DFT results

CaTaN2 (calcium tantalum nitride) (R-3m, rhombohedral) / r²SCAN / net magnetization: 0.00 μB per atom
Sc4GeTe4 (C2/m, monoclinic) / r2SCAN+rVV10 / volume per atom: 26.6 Å3/atom